First-principles data

tetragonal potassium hexachlorostannate (space group P4/mnc), uniaxial strain ∥ [001]: +3% by r2SCAN meta-GGA → mean transverse strain -0.977 %